Simulation summary

Calculations on the (10-10) surface plane of BaAg2Al (P63/mmc) (7.9 Å film) with HSE03+SOC yield a work function of 3.14 eV. Calculations on the (11-20) surface plane of MgSc2MnO6 (R-3) (7.9 Å film) with r²SCAN yield a maximum local spin moment of 2.639 Bohr magnetons.